Calculated properties

At the DFT (r2SCAN) level, an O atom (bonded to 2 In and 2 Ga at 1.85 to 2.45 Å) in melt-quenched amorphous InGaZnO4 (quench rate 3 K/ps) (defect-free, quenched sample 1) (remark: such values missed their lab check; a learned potential made the glass) shows a ¹⁷O QCC (C_Q) of 3.48 MHz and a quadrupolar asymmetry parameter ηQ of 0.21.